- spinel Cr$_{2}$MnO$_{4}$, ion: Cu, by: interstitial, directions: 1: a learned potential (on structures that it relaxed and DFT didn't) E$_{m}$ (Cu_i, lowest-barrier path, MLIP) 0.486 eV
- Zr3Tc2Al (P4/mmm), (001) surface: r²SCAN ΔE_F* (r2SCAN) -2.621 eV
- O$_{6}$Sr$_{3}$W (R$\bar{3}$): r2SCAN+rVV10 K$_{0}$ 113 GPa
- CdZn4Se4S (Imm2): DD-RSH-CAM with spin-orbit coupling calculated E$_{gap}$ 2.79 eV
- GaRh$_{4}$Sc$_{3}$(11$\bar{2}$0) surface (R$\bar{3}$m): the study of adsorption in HSE06 (starting from r2SCAN's structures) HSE06-calculated oxygen adsorption energy ΔE_O -1.751 eV
- AuK$_{3}$Te (Pnma): r²SCAN K$_{0}$ 14 GPa
- CaLiP(210) surface (Pnma): band alignment in G0W0 (on r2SCAN's bands) (remark: about 1.7 eV less on a face of like energy) IP (G0W0) 4.87 eV, electron affinity from one-shot GW 2.35 eV, G0W0 valence band offset (hole barrier) from InP at the most stable surface -1.12 eV, lower of the electron and hole barriers from InP (G0W0) -1.12 eV
- Al$_{12}$La (I4/mmm): r²SCAN mass density 3.34 g/cm3, decomposition energy (negative if stable) 22 meV/atom, energy of cohesion 3.75 eV atom⁻¹, density of states at the Fermi energy 0.41 per eV per atom
- MgNb2O6 (Pbcn), (010) surface: band alignment (HSE06, as a correction to r2SCAN) HSE06 limiting barrier height for carriers from cubic SiC at the most stable facet 1.13 eV
- Ag$_{4}$BaGa$_{2}$(110) surface (I4/mmm): r²SCAN surface formation energy 0.58 J m⁻²
- O$_{4}$SnSr$_{2}$ (Cmce), Ag at an interstitial site: the study of a defect (r2SCAN, against HSE06's band edges) defect formation energy at mid-gap under the most favorable growth conditions 2.72 eV, midgap interstitial formation energy E$_{form}$ relative to the elemental phase 2.72 eV
- AlCu$_{2}$GaS$_{3}$Se (P1): HSE calculated smallest direct band-gap energy E$_{g}$,dir 2.38 eV
- C$_{3}$GaTi$_{4}$(10$\bar{1}$2) surface (P6$_{3}$/mmc): r²SCAN surface formation energy 2.36 J m⁻²
- Ge8Se7S (P-1), interstitial Zn: the study of a defect in DD-RSH-CAM (with r2SCAN+rVV10's lattice and size correction) DD-RSH-CAM donor ionization energy 0.47 eV, distance of the deepest charge transition level from the closer band edge, calculated with DD-RSH-CAM 0.47 eV
- Lu$_{2}$SSe$_{2}$ (Fddd): rev-vdW-DF2 mass density 7.01 g/cm3, decomposition energy (negative if stable) 4 meV/atom
- ordered HoTe$_{0.25}$Se$_{0.75}$ (P6$_{3}$/mmc): r²SCAN ΔE$_{f}$ -1.86 eV atom⁻¹
- Ti8C3N2 (C2/m), (110) surface: r²SCAN vacuum work function 3.27 eV
- ordered AlSb$_{0.5}$P$_{0.5}$ (I$\bar{4}$2d), Pd at an interstitial site: r2SCAN, against HSE06's band edges position of the defect's donor level below E$_{CBM}$ 1.54 eV, depth of the defect's deepest level from the nearer band edge 0.27 eV
- monazite O$_{4}$PPr: HSE (remark: 4f levels left out) calculated E$_{gap}$ 7.50 eV
- C$_{4}$Nb$_{4}$Ti(31$\bar{2}$) surface (C2/m), slab: large: r²SCAN ΔE_F* (r2SCAN) -1.585 eV
- N$_{2}$SiSr (P2$_{1}$/c): HSE N$_{v}$*K* (electrons, HSE06) 1, effective mass m* of electrons along the axis of smallest mass from the HSE06 hybrid functional 0.32 m_0, HSE06 electron effective mass along the heaviest direction 0.54 m_0, minimum vertical separation between the two lowest conduction bands near the CBM (HSE06) 0.58 eV, assured HSE06 conduction-band complexity factor 1, assured electron DOS mass m$_{de}$ calculated with the HSE06 hybrid functional 0.43 m_0
- Cs$_{2}$O$_{4}$U (I4/mmm): r²SCAN mass density 6.49 g/cm3, decomposition energy (negative if stable) -98 meV/atom, energy of cohesion 5.44 eV atom⁻¹ [measured: density = 6.57 g/cm³ (ceramic, 298 K, theoretical density from X-ray lattice parameters, hot-pressed sample, powder XRD)]
- CCo$_{24}$S$_{32}$ (R$\bar{3}$m), nonmagnetic calculation: r²SCAN volume 14.1 Å³/atom
- Ag$_{2}$AsKO$_{4}$ (I$\bar{4}$2m): HSE calculated smallest direct band-gap energy E$_{g}$,dir 2.78 eV